DFT results

zirconium antimonide (Zr₂Sb) (I4/mmm, #139) by r2SCAN+rVV10 -> shear modulus 37 GPa, Young's modulus 100 GPa